1. HgCrO4 in Cmcm, at 300 K: r²SCAN grain-interior phonon thermal conductivity parallel to a at 100 nm grain size 1.9 W/m-K, phonon thermal conductivity in the b direction inside one 100 nm grain 1.0 W/m-K, phonon thermal conductivity in the c direction inside one 100 nm grain 1.2 W/m-K
2. Y-Au-In compound YAuIn in P-62m: r²SCAN mean on-site interatomic force constant (IFC) for Y 92 N/m, mean on-site interatomic force constant (IFC) for Au 90 N/m, mean on-site interatomic force constant (IFC) for In 98 N/m
3. CsSbP2O8 in P-3, negative charge carriers (e⁻): HSE06 + SOC S at carrier concentration 1e+18 cm⁻³ and T = 600 K -595 uV/K, S at carrier concentration 1e+19 cm⁻³ and T = 600 K -398 uV/K, S at carrier concentration 1e+20 cm⁻³ and T = 600 K -208 uV/K, S at carrier concentration 1e+21 cm⁻³ and T = 600 K -50 uV/K
4. VCoSi in F-43m, at 300 K: r²SCAN frequency at 50% cumulative lattice thermal conductivity 160 cm^-1, frequency at 90% cumulative lattice thermal conductivity 279 cm^-1
5. FeBO3 (iron(III) borate) in Pnma, at a temperature of 600 K: r²SCAN+U median heat-carrier MFP 15 nm, median v_g of heat-carrying phonons 4.1 km s⁻¹, median phonon lifetime (heat-carrying modes) 2.6 ps
6. BaZnZr2N4 in Cmcm: r²SCAN + SOC (remark: The undoped crystal's own electrons and holes change the coefficient by 10 μV/K or more up to 10¹⁹ per cm³ at 900 K, and the second set's often at heavier doping and lower temperature too. Those values hang on the gap, and on giving electrons and holes the same relaxation time. r2SCAN usually makes a gap too narrow. HSE06 gives these bands a gap of 1.49 eV) intrinsic conductivity per unit relaxation time (σ/τ) at T = 600 K 0.0013 ×10¹⁸ per Ω m s, intrinsic conductivity per unit relaxation time (σ/τ) at T = 900 K 0.042 ×10¹⁸ per Ω m s
7. cesium rubidium zinc bromide (CsRbZnBr4) in P21/m: r²SCAN+rVV10 mean on-site interatomic force constant (IFC) for Cs 21 N/m, mean on-site interatomic force constant (IFC) for Rb 27 N/m, mean on-site interatomic force constant (IFC) for Zn 117 N/m, mean on-site interatomic force constant (IFC) for Br 55 N/m
8. HfSeS in P21/m: r²SCAN+rVV10 phonon cutoff frequency 320 cm^-1, maximum ω_LO(Γ) 319 cm^-1, average phonon frequency 177 cm^-1, Debye temperature Θ_D based on the mean phonon frequency ⟨ω⟩ 340 K, largest gap in the phonon spectrum 0 cm^-1, vibrational zero-point energy 33.0 meV atom⁻¹